Simulation summary

MoO2Cl2 adsorbed on bare anatase TiO2(001) (coverage 0.78 per nm², intact) was studied in r2SCAN+rVV10 (remark: partly dissociated, with a bond stretched by over 18%; the real surface's reconstruction is left out; the surface is metastable, as it has a lower form; a bond of the surface opens), where its min. d(Cl–Ti), adsorbate Cl to surface Ti equals 2.35 angstrom, its min. d(Mo–O), adsorbate Mo to surface O equals 1.85 angstrom, its min. d(O–Ti), adsorbate O to surface Ti equals 1.83 angstrom, its maximum change in Mo–Cl bond length upon adsorption equals 0.426 angstrom and its maximum change in Mo–O bond length upon adsorption equals 0.174 angstrom.
ClF3 adsorbed on the bare (0001) facet of Ti (coverage 0.84 per nm², reacted: split into Cl (on Ti) and 3 × F (on Ti), 3 Cl-F bonds opened) was studied in rev-vdW-DF2 (remark: the program warned about an electronic state), where its min. d(Cl–Ti), adsorbate Cl to surface Ti equals 2.47 angstrom.